Within BEEF-vdW, BaIrO3 (space group P63mc) is found to have a ΔE<sub>f</sub> of -1.68 eV/atom.